DFT results

[PBE] rhombohedral GeMg5 (space group R32), point defect V(Mg)^0 (next to 3 Ge and 9 Mg), 24-atom cell, Mg-rich (remark: doubtful): defect formation enthalpy ΔHf = 0.3 eV
[MACE-MPA-0 (machine-learned potential)] body-centered tetragonal zinc(II) oxide, point defect H(i)^0, 32-atom cell, Zn-rich: defect formation enthalpy ΔHf = 0.6 eV
[r2SCAN] orthorhombic ordered Hf0.5Ti0.5O2 (space group P21212), point defect V(Hf)^0, 24-atom cell, from the pure elements: defect formation enthalpy ΔHf = 17.5 eV
[WC] monoclinic Ge5Si9 (space group C2), point defect V(Si)^0 (site 2 of 5), 28-atom cell, Si-rich (remark: doubtful: it includes the strain energy of another functional's geometry): defect formation enthalpy ΔHf = 3.3 eV
[PET-OMat-S+D3(BJ) (machine-learned potential)] trigonal ordered In0.75Ga0.25Se0.75S0.25 (space group P3m1), point defect Ga(S)^0, 32-atom cell, from the pure elements: defect formation enthalpy ΔHf = 3.0 eV
[LDA] 3R-gallium(II) selenide, point defect V(Ga)^0 (site 1 of 2), under -1% of biaxial strain in the (0001) plane, 28-atom cell, Ga-rich (remark: doubtful: it includes the strain energy of another functional's geometry): defect formation enthalpy ΔHf = 2.6 eV
[PBEsol] hexagonal N3NbTa2 (space group P-62c), point defect O(i)^0, 36-atom cell, from the pure elements: defect formation enthalpy ΔHf = -2.1 eV
[LDA] triclinic BH8NaO7 (space group P-1), point defect V(O)^0 (site 5 of 7), 34-atom cell, from the pure elements (remark: doubtful: it includes the strain energy of another functional's geometry): defect formation enthalpy ΔHf = 4.2 eV
[LAK] stishovite (SiO2) (space group P42/mnm), neutral Si vacancy, 24-atom cell, Si-rich (remark: doubtful: it includes the strain energy of another functional's geometry): defect formation enthalpy ΔHf = 14.6 eV
[PBE+D3(BJ)] trigonal ordered MoS0.5Se1.5 (space group P3m1), point defect V(Mo)^0 (next to 3 S and 3 Se), 24-atom cell, from the pure elements: defect formation enthalpy ΔHf = 5.8 eV
[PBE] orthorhombic CO4Si (space group C2221), point defect V(O)^0 (site 2 of 2), 24-atom cell, from the pure elements: defect formation enthalpy ΔHf = 4.2 eV
[LAK] SnGeSi4N8 (space group Pm), neutral N vacancy (site 3 of 8), 28-atom cell, from the pure elements (remark: doubtful: it includes the strain energy of another functional's geometry): defect formation enthalpy ΔHf = 3.4 eV